Simulation summary

At the DFT-PBEsol level, NiPd$_2$CoGe$_4$ (space group Pm, monoclinic) (-0.5% (001) biaxial strain) shows an average volume per atom of 14 Å³/atom.

In experiments on Si3N4 (amorphous), the electron mass is 0.5 m_e (film, approximate value). According to PBE+D3(BJ), beta-silicon nitride (+2.25% (11-20) biaxial strain) has a CBM effective mass of 0.50 m0.

According to DFT (LDA), Sn$_5$PbBa$_4$O$_{15}$ (space group P4/mmm, tetragonal) (under +4.5% shear between [100] and [001]) has a CBM effective mass of 0.21 m0.

According to DFT-PBEsol, Mg5S4Se (space group Imm2) has an average volume per atom of 23 Å³/atom.